Computed values

## κ-aluminium oxide
HSE06@PBE results
theoretical direct gap E$_g$,dir: 6.698 eV
expt.: Al2O3 (α (sapphire), R-3c): band gap = 8.8 eV

## Ge$_3$S$_5$Se [P3m1, no. 156]
optB88-vdW results
remark: doubtful: it includes the strain energy of another functional's geometry
formation energy from the elements: -0.3 eV atom⁻¹

## Sc$_3$HfCu$_8$ [R3m, no. 160]
r2SCAN meta-GGA results
formation energy from the elements: -0.2 eV atom⁻¹

## Li$_2$AgPd [Fm$\bar{3}$m, no. 225]
RPBE results
remark: without LO-TO splitting
highest phonon wavenumber at q = 0 (without LO–TO splitting): 413 cm⁻¹

## GaAlP$_2$ [Cm, no. 8], ordered, space group Cm, 50% unlike pairs
r2SCAN meta-GGA results
cell volume per atom: 20 Å³/atom

## MoSi2-type OsAl$_2$, (001) in-plane biaxial strain of +0.8%
PET-OMAD-S (machine-learned potential) results
cell volume per atom: 14 Å³/atom

## Zr$_2$PtAg [P4/mmm, no. 123]
RPBE results
formation energy from the elements: -0.5 eV atom⁻¹

## Al [Fm-3m]
r2SCAN meta-GGA results
c$_{44}$: 50.32 GPa
isotropic Poisson ratio (VRH): 0.290
v$_L$ (polycrystal): 7.391 km s⁻¹
polycrystalline transverse sound velocity: 4.022 km s⁻¹
Debye temperature (elastic): 531.6 K
expt.: C44 = 28 GPa (fcc, single crystal, 298 K), Poisson's ratio = 0.34 (face-centered cubic), longitudinal speed of sound = 6.36 km/s (298 K), transverse speed of sound = 3.1 km/s (273 K), Debye temperature = 428 K (referred to 0 K)

## Li$_6$NbAsO$_8$ [P2, no. 3]
DFT (PBEsol) results
remark: doubtful
directional harmonic mean hole mass ⟨1/m$_h$*⟩⁻¹: 1.829 mₑ

## La$_3$Fe$_2$Ga$_7$ [Cmmm, no. 65]
DFT (PBE) results
theoretical band gap on the k-point mesh, which may exceed the true gap (0 if below 0.1 eV): 0.00 eV

## InGaAsSb [P3m1, no. 156], fixed InAlAsSb cell
DFT (PBE) results
remark: doubtful
c$_{44}$: 21.32 GPa
isotropic Poisson ratio (VRH): 0.272
v$_L$ (polycrystal): 3.872 km s⁻¹
polycrystalline transverse sound velocity: 2.167 km s⁻¹
Debye temperature (elastic): 231.4 K

## CuBiCl$_4$ [C2/m, no. 12]
PBE+D3(BJ) results
a-axis length: 11.91 Å
cell parameter along the b axis: 3.826 Å
unit-cell edge length c: 6.697 Å
D$_{calc}$: 4.540 g cm⁻³
average nearest-neighbor distance: 2.622 Å
cell angle beta (conventional cell): 96.72 °